the surface reaction Si(CH3)(OC(CH3)(CHC(CH3)(O)))(ads) → SiOC(CH3)(CHC(CH3)(O))(ads) + CH3(ads) on Mo(110) was studied in RPBE//rev-vdW-DF2 (remark: not checked against measurements), where its reaction energy with each species adsorbed separately equals 0.61 eV. Within rev-vdW-DF2//r2SCAN+rVV10, the reaction [C4H7O]* + Ru(tmm)(CO)3 → [C4H7O]Ru(tmm)(CO)2* + CO (Ru(tmm)(CO)3 = tricarbonyl(trimethylenemethane)ruthenium) at a full inhibitor layer of butanal (bound by butanal → C4H7O* + ½ H2; 3.8 per nm²), less one molecule per cell, on clean Ru(0001) (in-plane cell area 1.57 nm²) (remark: not checked against measurements) is found to have a reaction energy with the products still adsorbed, referenced to the separated reactants of -0.92 eV. Within r2SCAN+rVV10, the reaction O-H* + AsH3 → O-AsH2* + H2 on dried a-SiO2 substrate with strained Si exposed at the surface and free OH at 1.4 groups/nm² (in-plane cell area 1.45 nm²) (remark: not checked against measurements; one patch of a glass that a learned potential made; the slab has a lower form) is found to have a reaction energy with the products still adsorbed, referenced to the separated reactants of 0.20 eV, an E(separated products) − E(separated reactants) of 0.23 eV and a reaction energy for desorption of the gaseous product of 0.03 eV.